Simulation summary

Task: estimate the r2SCAN ΔSCF on r2SCAN+rVV10 geometries result for an O atom (in CHMnO2; bonded to C and Mn) of the adsorbed product of the step O-Mn(EtCp)* + HCOOH → O-Mn(O2CH)* + EtCpH (earlier: Mn(EtCp)2 binds at O-H and loses EtCp as EtCpH) on α-cristobalite SiO$_2$(101) slab with single (Q3) silanols at a coverage of 4.9 nm⁻² (θ = 0.61 nm⁻²) (remark: its lab check passed, but had no case like this; the product may have lower forms).
Answer: O 1s core ionization energy (relative to the vacuum level of the surface with no adsorbate, calibrated using one experimental peak) 538.03 eV, O 1s BE shift from the substrate signal 0.06 eV, O 1s initial-state shift vs. the substrate line 0.04 eV and core-hole screening contribution to the O 1s BE shift relative to the substrate signal 0.02 eV

Task: estimate the r2SCAN ΔSCF on r2SCAN+rVV10 geometries result for an O atom (bonded to Mo, and to Si of the surface) of intact adsorbed MoOCl4 on H/Si(100)-(2×1) (1 ML, one H per dimer atom) (θ = 0.85 nm⁻²) (remark: its lab check passed, but had no case like this; partly dissociated, with a bond stretched by over 18%; at best metastable, as a reacted form is lower; a bond of the surface opens).
Answer: O 1s core ionization energy (relative to the vacuum level of the surface with no adsorbate, calibrated using one experimental peak) 535.67 eV

Q: What does RPBE ΔSCF on r2SCAN+rVV10 geometries give for an O atom (in a molecule with no bond to the surface; bonded to H and C; accepting an H bond from O, donating an H bond to O) of intact adsorbed MeOH on O/TiN(111) (1 ML in bulk-continuation N sites, 1/3 of the O present as OH) (θ = 1.08 nm⁻²) (remark: its lab check passed, but had no case like this; an idealized termination; the hole is probably overscreened in this small cell)?
A: The O 1s binding energy (referenced to the Fermi level, calibrated to one measured line) is 533.54 eV.

Task: estimate the HSE06 ΔSCF on r2SCAN+rVV10 geometries result for an O atom (bonded to C, and to Hf of the surface) of intact adsorbed CF3COOH on fluorinated monoclinic HfO$_2$($\bar{1}$11) with a surface F density of 18.3 × 10¹⁴ cm⁻² (θ = 0.76 nm⁻²) (remark: its lab check passed, but had no case like this; the surface is metastable, as it has a lower form; a bond of the surface opens).
Answer: O 1s core ionization energy (relative to the vacuum level of the surface with no adsorbate, calibrated using one experimental peak) 539.94 eV and O 1s BE shift from the substrate signal 1.99 eV

Q: What does HSE06 ΔSCF on r2SCAN+rVV10 geometries give for an O atom (in C2H7GaNO; bonded to H and Ga) of the adsorbed product of the step O-Ga(NMe2)2* + H2O → O-Ga(NMe2)(OH)* + HNMe2 (earlier: Ga(NMe2)3 monomer binds at O-H and loses NMe2 as HNMe2) on hydroxylated wurtzite ZnO(0001), with 5.6 bridging OH per nm² (coverage 0.92 per nm²) (remark: its lab check passed, but had no case like this; the slab has an unscreened polarization field; the slab's own field lowers the top's lines by roughly 0.2 eV against the substrate's; the product may have lower forms)?
A: The O 1s core ionization energy (relative to the vacuum level of the surface with no adsorbate, calibrated using one experimental peak) is 534.32 eV and the O 1s BE shift from the substrate signal is 1.20 eV.

Task: estimate the RPBE ΔSCF on r2SCAN+rVV10 geometries result for an O atom (bonded to 3 Ti of the surface; one of 2 alike) of reacted RuO4 (split into ORu (on Ti) and 3 × O (on Ti)) on bare Ti(0001) surface (θ = 0.84 nm⁻²) (remark: its lab check passed, but had no case like this; other products may be lower).
Answer: O 1s binding energy (referenced to the Fermi level, calibrated to one measured line) 530.40 eV

Q: What does RPBE ΔSCF on r2SCAN+rVV10 geometries give for an O atom (bonded to H and C, and to Cu of the surface; donating an H bond to O) of intact adsorbed hexafluoroacetylacetone (enol) on bare Cu(100) surface (θ = 0.99 nm⁻²) (remark: its lab check passed, but had no case like this)?
A: The O 1s binding energy (referenced to the Fermi level, calibrated to one measured line) is 532.44 eV.

Q: What does PBEsol ΔSCF on r2SCAN+rVV10 geometries give for a surface O atom (bonded to H and Zr, and to Si of the adsorbate; 0.4 Å above the adsorbate-free surface's top heavy atom) beside intact adsorbed SiF4 on hydroxylated m-ZrO$_2$($\bar{1}$11) slab with 4.5 bridge-bonded OH per nm² of surface (θ = 0.75 nm⁻²) (remark: its lab check passed, but had no case like this; a bond of the surface opens)?
A: The O 1s core ionization energy (relative to the vacuum level of the surface with no adsorbate, calibrated using one experimental peak) is 537.29 eV and the O 1s BE shift from the substrate signal is 2.46 eV.

Q: What does PBEsol ΔSCF on r2SCAN+rVV10 geometries give for a surface O atom (bonded to H, and to Si of the adsorbate; accepting an H bond from O, donating an H bond to O; 0.3 Å above the adsorbate-free surface's top heavy atom) beside reacted SiH2Cl2 (split into ClH3OSi (with OH from the slab, with no bond to the surface) and Cl (on Al)) on hydroxylated α-Al2O3(0001), with 5.1 terminal OH and 5.1 bridging OH per nm² (coverage 0.73 per nm²) (remark: its lab check passed, but had no case like this; other products may be lower)?
A: The O 1s core ionization energy (relative to the vacuum level of the surface with no adsorbate, calibrated using one experimental peak) is 537.54 eV and the O 1s BE shift from the substrate signal is 1.03 eV.

Q: What does PBEsol ΔSCF on r2SCAN+rVV10 geometries give for a surface O atom (bonded to 2 Ga, and to Ta of the adsorbate; 1.5 Å below the adsorbate-free surface's top heavy atom) beside the adsorbed product of the step O-Ta(NtBu)(NEt2)2* + H2O → O-Ta(NtBu)(NEt2)(OH)* + HNEt2 (earlier: Ta(NtBu)(NEt2)3 binds at O-H and loses NEt2 as HNEt2) on amorphous InGaZnO4 with 6.9 OH per nm² (coverage 0.86 per nm²) (remark: its lab check passed, but had no case like this; one small patch, and a learned potential made the glass; the surface is metastable, as it has a lower form; the product may have lower forms)?
A: The O 1s core ionization energy (relative to the vacuum level of the surface with no adsorbate, calibrated using one experimental peak) is 535.33 eV and the O 1s BE shift from the substrate signal is 0.69 eV.

Task: estimate the PBEsol ΔSCF on r2SCAN+rVV10 geometries result for an O atom (bonded to 3 Al of the surface) of reacted Mo(CO)6 (split into C6MoO5 (on Al) and O (on Al)) on bare Al(111) surface (θ = 0.91 nm⁻²) (remark: its lab check passed, but had no case like this; other products may be lower).
Answer: O 1s binding energy (referenced to the Fermi level, calibrated to one measured line) 531.02 eV

Task: estimate the PBEsol ΔSCF on r2SCAN+rVV10 geometries result for an O atom (in CH4GaO; bonded to H and Ga, and to Ga of the surface; accepting an H bond from O) of the adsorbed product of the step O-GaMe2* + H2O → O-GaMe(OH)* + CH4 (earlier: GaMe3 binds at O-H and loses Me as CH4) on hydroxylated β-Ga$_2$O$_3$(010) surface with 5.8 terminal and 5.8 bridging OH groups per nm² (θ = 0.73 nm⁻²) (remark: its lab check passed, but had no case like this; the product may have lower forms).
Answer: O 1s core ionization energy (relative to the vacuum level of the surface with no adsorbate, calibrated using one experimental peak) 537.25 eV and O 1s BE shift from the substrate signal 1.48 eV

Q: What does HSE06 ΔSCF on r2SCAN+rVV10 geometries give for a surface O atom (bonded to 2 Ti, and to Zr of the adsorbate; 1.2 Å below the adsorbate-free surface's top heavy atom; one of 2 alike) beside intact adsorbed ZrCl4 on hydroxylated (001) surface of anatase TiO$_2$ with 4.7 terminal OH groups per nm² (θ = 0.78 nm⁻²) (remark: its lab check passed, but had no case like this; the real surface's full reconstruction is left out)?
A: The O 1s core ionization energy (relative to the vacuum level of the surface with no adsorbate, calibrated using one experimental peak) is 535.55 eV and the O 1s BE shift from the substrate signal is -0.21 eV.

Q: What does LAK ΔSCF on r2SCAN geometries give for an added O atom (bonded to 1 Ti at 1.75 Å and 2 Zr at 2.30 to 2.38 Å; 2.5 Å into the monoclinic ZrO2(010) from the electrode's outer plane) at interstitial O (2.5 Å into the monoclinic ZrO2(010) from the electrode's outer plane) in a stack of m-ZrO$_2$(010) with TiN(001) top and bottom electrodes and 5.5 additional O atoms per nm² (remark: atoms' shifts narrowly missed their lab check; one small model of the interface; includes a wider rearrangement of the stack; atoms move off their sites; the oxide's binding energies are probably too high)?
A: The O 1s BE (vs. E$_F$, calibrated to one measured line) is 529.66 eV.

Q: What does r2SCAN ΔSCF give for an O atom (bonded to 2 Si at 1.62 Å and 1 La at 2.91 Å; bonded to the added La; 3.8 Å into the amorphous SiO2 from the electrode's outer plane) at La on Mo's site (1.6 Å into the amorphous SiO2 from the electrode's outer plane) in a stack of amorphous SiO$_2$ sandwiched between Mo(110) electrodes with 1.8 additional O atoms/nm² (remark: atoms' shifts narrowly missed their lab check; one small model of the interface; the stack has a lower, rebuilt form; includes a wider rearrangement of the stack; atoms move off their sites; the oxide's binding energies are probably too high)?
A: The O 1s BE (vs. E$_F$, calibrated to one measured line) is 533.08 eV.

Task: estimate the r2SCAN ΔSCF on r2SCAN+rVV10 geometries result for a surface O atom (bonded to Si, and to Ti of the adsorbate; accepting an H bond from N; 0.1 Å above the adsorbate-free surface's top heavy atom) beside reacted Ti(NMe2)4 (turned into C8H25N4Ti (with H from the slab, on O)) on OH- and NH-covered beta-phase Si$_3$N$_4$(0001) (6.0 and 6.0 per nm², respectively) (θ = 0.67 nm⁻²) (remark: its lab check passed, but had no case like this; the surface is metastable, as it has a lower form; other products may be lower).
Answer: O 1s core ionization energy (relative to the vacuum level of the surface with no adsorbate, calibrated using one experimental peak) 535.53 eV